First-principles data

1. CoNiSi4 [#123], neutral cobalt vacancy (V_Co), 24-atom cell, from the pure elements: optB86b-vdW (remark: doubtful: it includes the strain energy of another functional's geometry) defect formation enthalpy ΔH_f 2.94 eV
2. Pd2InAs [#31], (100) face, 7.1 Å film: DFT-PBEsol work function φ 4.65 eV